First-principles data

crystal, space group, case, lab value, method, remark, result
Ta2ScLuO8, P2, "point defect Ir_Ta (site 1 of 2), 1 out of 4", -, PBEsol, -, substitution energy E_sub 8.8 eV
Zn3MgS3Se, R3m, -, -, PBE, -, unit-cell parameter a 3.946 angstrom; lattice constant c 38.69 angstrom; density 3.778 g/cm^3; mean nearest-neighbor separation 2.387 angstrom; min. internuclear distance 2.351 angstrom
Tl2Na8ClF7Br2, Pm, -, -, PET-MAD-S 1.6 (machine-learned potential), -, ΘD (elastic) 239.5 K
CrSr3N3, P63/m, "(0001) facet, thickness t = 13.1 Å", -, PBE, doubtful, specific surface energy 0.6 J/m2
MgInPt2Zn2, Imm2, -, -, PBEsol, -, volume per atom 16 Å³/atom
TiHf2Se6, C2/m, -, -, LDA, doubtful, density of states N(E) averaged over approximately EF ± 0.2 eV 0.189 states/eV per atom
titanium monosilicide, -, "thin film exposing the (010) face, thickness ~8 Å, Ta replacing the outermost Ti atoms", -, PBEsol, -, E_vac − EF 4.0 eV
rock salt stannous selenide, -, "(001) facet, thickness t = 14.9 Å", -, PBEsol, -, specific surface energy 0.3 J/m2
SnIn2, C2/m, "(010) facet, thickness t = 5.0 Å", -, PBEsol, "doubtful: the k-mesh, or the interpolation on it, may be too coarse", density of states N(E) averaged over approximately EF ± 0.2 eV 0.591 states/eV per atom
Zr4CN, Cmmm, "(010) facet, thickness t = 11.5 Å", -, PBE, -, density of states N(E) averaged over approximately EF ± 0.2 eV 0.775 states/eV per atom
CuCoFe2, Pmmm, -, -, SevenNet-0 (machine-learned potential), doubtful: it relaxed to a cell whose proportions differ from the given one's by over 8%, volume per atom 12 Å³/atom
Ge2Si3, C2/m, "(001) facet, slab thickness 10.6 Å, H-passivated", -, SevenNet-0 (machine-learned potential), -, excess energy per unit surface area vs. the bulk and free H2 molecules 0.378 J/m2
silicon(IV) oxide, C2221, "(110) facet, thickness t = 4.4 Å", SiO2 (phase not stated): mean surface energy 0.287 J/m² (surface free energy in vacuo), PET-OMat-S (machine-learned potential), -, specific surface energy 0.5 J/m2
rock salt lithium hydride, -, "(110) facet, thickness t = 4.2 Å", -, PBEsol, -, conduction band minimum below the vacuum level 1.4 eV
In2Ag9Au, P4/mmm, "neutral point defect Au_i, 24-atom host supercell", -, revPBE+D3(BJ), -, density of states N(E) averaged over approximately EF ± 0.4 eV 0.268 states/eV per atom
ZrRbCsCl6, F-43m, -, -, r²SCAN, -, volume per atom 31 Å³/atom
Yb2SeS, P4/mmm, -, -, PET-OMat-S (machine-learned potential), -, volume per atom 21 Å³/atom
Mo2WS6, -, "neutral point defect V_S in a sheet, 36-atom host supercell", -, rev-vdW-DF2, -, ionization potential (IP) 6.0 eV
WNbS3Se, P3m1, -, -, PBE+rVV10L, doubtful, density of states N(E) averaged over approximately EF ± 0.4 eV 0.391 states/eV per atom
InAl2ScO6, R3, -, -, PBE, doubtful: it includes the strain energy of another functional's geometry, formation enthalpy -2.7 eV/atom
Al2PAs, R3m, "(11-20) facet, thickness t = 7.9 Å", -, HSE03, -, calculated smallest direct gap 2.035 eV
InGa3P4, R3m, "neutral H interstitial, 32-atom cell, from the pure elements", -, PBE+D3, doubtful: it includes the strain energy of another functional's geometry, formation enthalpy 1.7 eV
Zn2SeTe, P-4m2, "neutral point defect V_Te, 32-atom cell, chemical potentials of the pure elements", -, PBEsol, -, formation enthalpy 2.8 eV
fcc titanium, -, "(111) facet, thickness t = 14.2 Å", "Ti (phase not stated): mean surface energy 1.69 J/m² (solid-vapor, at the melting point)", revPBE, doubtful: it includes the strain energy of another functional's geometry, specific surface energy 1.8 J/m2
rammelsbergite (NiAs2), Pnnm, -, -, MS2, -, density of states N(E) averaged over approximately EF ± 0.4 eV 0.334 states/eV per atom
NiCoB2, Amm2, "(010) facet, thickness t = 8.6 Å", -, PBEsol, -, E_vac − EF 5.0 eV
SrSi2, P4332, "Ga substituting for Si, 1 in 16", -, r²SCAN, doubtful, substitution energy E_sub -0.3 eV
MoWTe4, P-6m2, -, -, r2SCAN+rVV10, doubtful: it includes the strain energy of another functional's geometry, formation enthalpy -0.2 eV/atom
wurtzite indium monophosphide, -, "(10-10) facet, thickness t = 14.3 Å", "InP (F-43m): surface energy 0.86 J/m² (single crystal, (110) face, indentation bend fracture)", PET-OMat-S (machine-learned potential), -, specific surface energy 0.5 J/m2
TiZr4N5, R-3m, -, -, r²SCAN, -, formation enthalpy -2.0 eV/atom
calcium difluoride, Fm-3m, "neutral point defect V_F, 24-atom host supercell, Ca-rich regime", -, PET-OMat-S+D3(BJ) (machine-learned potential), -, formation enthalpy 0.9 eV
Zn2CdS2Se, Imm2, -, -, PBEsol, -, calculated largest energy gap near the Fermi level 1.169 eV; calculated E_gap (HOMO-LUMO) 1.169 eV